LAK gives a titanium substitutional on niobium (site 2 of 2) in niobium antimonide (Nb3Sb) (P42/mmc, tetragonal) (16.7% Ti doping, -1.6% biaxial strain in the (001) plane) (remark: doubtful) an electronic DOS in a window of about ±0.4 eV centered on the Fermi energy of 0.699 states/eV per atom.

DFT-LDA predicts that the (1 1 0) facet of zincblende Si0.5Ge0.5 (9.8 Å film with H-terminated surfaces) has a valence band maximum below the vacuum level of 4.6 eV.